Computed values

Crystal & Space group & Theory & Result \\
\hline
titanium(IV) selenide & R$\bar{3}$m, no. 166 & r2SCAN+rVV10 & bulk resistivity times mean free path along the axis where the product is largest 280 ×10⁻¹⁶ Ω m² \\
Mg$_{3}$Ru$_{2}$PdSn$_{3}$ & P$\bar{6}$2m, no. 189 & r2SCAN & bulk resistivity times mean free path along the axis where the product is largest 20.2 ×10⁻¹⁶ Ω m² \\
Mn$_{2}$Co$_{2}$RhPtAl$_{2}$ & P$\bar{4}$m2, no. 115 & r2SCAN & bulk resistivity times mean free path along the axis where the product is largest 17.7 ×10⁻¹⁶ Ω m²; transport spin polarization 80 % \\
Ag$_{2}$In$_{8}$Ga$_{3}$ & Cmmm, no. 65 & r2SCAN & bulk resistivity times mean free path along the axis where the product is largest 15.2 ×10⁻¹⁶ Ω m² \\
Sc$_{2}$MgAu & P4/mmm, no. 123 & r2SCAN & bulk resistivity times mean free path along the axis where the product is largest 21.7 ×10⁻¹⁶ Ω m² \\
NiRh$_{4}$Pd & P4/mmm, no. 123 & r2SCAN & bulk resistivity times mean free path along the axis where the product is largest 7.23 ×10⁻¹⁶ Ω m²; transport spin polarization -16 % \\
Ba$_{3}$PdAu & C2/m, no. 12 & r2SCAN & bulk resistivity times mean free path along the axis where the product is largest 34.0 ×10⁻¹⁶ Ω m² \\
Rh$_{6}$CuZn & C2/m, no. 12 & r2SCAN & bulk resistivity times mean free path along the axis where the product is largest 12.5 ×10⁻¹⁶ Ω m² \\
Ag4ZnF7 & C2/m & r2SCAN & bulk resistivity times mean free path along the axis where the product is largest 692 ×10⁻¹⁶ Ω m²; transport spin polarization -97 % \\
HfTiMoRh & P4mm, no. 99 & r2SCAN & bulk resistivity times mean free path along the axis where the product is largest 14.1 ×10⁻¹⁶ Ω m² \\
SrRh$_{3}$Si$_{7}$ & R$\bar{3}$c, no. 167 & r2SCAN & bulk resistivity times mean free path along the axis where the product is largest 47.8 ×10⁻¹⁶ Ω m² \\
Sr$_{2}$Ca$_{6}$Mg & P$\bar{6}$m2, no. 187 & r2SCAN & bulk resistivity times mean free path along the axis where the product is largest 58.6 ×10⁻¹⁶ Ω m²; transport spin polarization 36 % \\
RhZrTe2 & P21/c & r2SCAN+rVV10 & bulk resistivity times mean free path along the axis where the product is largest 58.6 ×10⁻¹⁶ Ω m² \\
Ca3AgGa3Sn2 & P-62m & r2SCAN & bulk resistivity times mean free path along the axis where the product is largest 37.5 ×10⁻¹⁶ Ω m² \\
Y$_{2}$Ru$_{3}$Ir & R$\bar{3}$m, no. 166 & r2SCAN & bulk resistivity times mean free path along the axis where the product is largest 24.4 ×10⁻¹⁶ Ω m² \\
Ag$_{3}$SnF$_{8}$ & C222, no. 21 & r2SCAN & bulk resistivity times mean free path along the axis where the product is largest 651 ×10⁻¹⁶ Ω m²; transport spin polarization -98 % \\